DFT results

compound  symmetry  case  functional  electron work function [eV]
CoSe2  -  (100) film, about 9 Å thick, with Te for the outermost Se  LDA  4.8
ScHfIrCu  F-43m, #216  (110) surface plane, 6.8-Å-thick slab  PBEsol  3.9
Cu5Al  -  thin film exposing the (10-10) face, approximately 8 Å in thickness, {11-20}-oriented with respect to the parent hexagonal axes  SOGGA  4.5
TiPtAu  P4/nmm, #129  (101) surface plane, 9.3-Å-thick slab  r²SCAN  4.9